Simulation summary

Si0.5Ge0.5(100)(2×1) at 1 ML H coverage (one H on each dimer atom), reaction Ge-H* + SiH4 → Ge-SiH3* + H2, A = 1.22 nm² per cell / optB88-vdW//r²SCAN+rVV10 (remark: not checked against measurements; one random arrangement of the alloy) / reaction energy from the separated reactants to the adsorbed products -0.41 eV / ΔE, separated reactants → separated products -0.36 eV / energy of desorption of the volatile product 0.05 eV